Relaxed structures from a DFT study of Mo on W's site beside a vacancy of S in free-standing monolayer 2H-WS2

They can include metastable forms and reference structures, such as a clean host or a free molecule. Learned potentials proposed many of the starting structures, and made any amorphous part.

A slab (MoS71W35, charge +1, net moment 1 μB), relaxed in HSE06:
107
Lattice="18.9535 0 0 -9.4768 16.4142 0 0 0 19" pbc="T T F"
S 0 1.819 7.865
S 3.15 1.842 7.939
S 15.804 1.843 7.941
S -1.593 4.546 7.932
S 1.593 4.546 7.931
S 6.314 1.83 7.997
S 9.477 1.833 8.01
S 12.641 1.831 7.999
S 4.745 4.563 7.994
S 7.901 4.562 8.015
S 11.054 4.561 8.016
S 14.209 4.563 7.996
S -3.166 7.289 7.994
S 0 7.301 7.972
S 3.166 7.289 7.993
S 6.32 7.294 8.013
S 9.477 7.298 8.022
S 12.634 7.294 8.014
S -4.743 10.031 8.008
S -1.58 10.031 7.994
S 1.581 10.031 7.994
S 4.744 10.032 8.008
S 7.902 10.029 8.017
S 11.052 10.028 8.017
S -6.322 12.765 7.999
S -3.162 12.766 7.998
S 0.001 12.771 7.997
S 3.163 12.766 7.998
S 6.323 12.766 7.999
S 9.477 12.77 8.003
S -7.926 15.504 7.956
S -4.738 15.505 7.98
S -1.576 15.506 7.998
S 1.578 15.507 7.999
S 4.739 15.506 7.982
S 7.927 15.504 7.957
W -1.518 2.706 9.444
W 1.518 2.706 9.444
W 3.122 0.011 9.506
W 6.312 0.003 9.549
W 15.832 0.011 9.507
Mo 0 0.081 9.477
W 4.714 2.74 9.54
W 14.24 2.74 9.542
W 0 5.442 9.497
W -3.143 5.45 9.539
W 3.143 5.45 9.538
W -1.581 8.196 9.543
W 1.582 8.196 9.542
W -7.897 13.696 9.547
W -4.745 13.692 9.548
W 4.746 13.692 9.549
W 7.897 13.697 9.548
W 9.477 0.007 9.56
W 12.642 0.003 9.55
W 7.887 2.733 9.567
W 11.067 2.734 9.568
W 6.315 5.466 9.567
W 9.477 5.475 9.577
W 12.639 5.466 9.568
W -4.734 8.207 9.565
W 4.735 8.207 9.564
W 7.891 8.205 9.577
W 11.063 8.205 9.577
W -3.154 10.94 9.557
W 0 10.945 9.552
W 3.155 10.94 9.557
W 6.325 10.947 9.566
W 12.629 10.947 9.567
W 9.477 10.958 9.572
W -1.585 13.68 9.554
W 1.585 13.68 9.554
S 1.527 4.481 11.05
S 3.055 1.824 11.051
S 6.286 1.822 11.109
S 9.477 1.824 11.123
S 12.667 1.822 11.111
S 15.899 1.824 11.054
S -1.527 4.481 11.051
S 4.715 4.549 11.108
S 14.239 4.549 11.11
S 7.89 4.554 11.129
S 11.063 4.554 11.13
S -3.143 7.272 11.106
S 0.001 7.256 11.081
S 3.143 7.272 11.105
S 6.306 7.29 11.128
S 9.477 7.297 11.135
S 12.648 7.291 11.129
S -4.734 10.034 11.12
S -1.574 10.019 11.108
S 1.574 10.019 11.108
S 4.734 10.034 11.119
S 7.897 10.038 11.129
S 11.057 10.039 11.13
S -6.322 12.789 11.112
S -3.166 12.773 11.109
S 0 12.768 11.111
S 3.167 12.772 11.11
S 6.322 12.789 11.112
S 9.477 12.796 11.112
S -4.77 15.525 11.089
S -1.587 15.505 11.111
S 1.587 15.505 11.112
S 4.771 15.525 11.09
S -7.938 15.582 11.061
S 7.94 15.582 11.062
